Simulation summary

Ti16Ru15Sb (Fm-3m) | DFT (PBEsol) | density 8.68 g/cm3 | energy above the lowest-energy combination of other phases 54 meV per atom | DOS at EF 0.39 per eV per atom
Mg₂RhAgSb₂ (001) surface (P2₁/m) | r2SCAN meta-GGA | non-dissociative H₂ adsorption energy with the r2SCAN functional -0.06 eV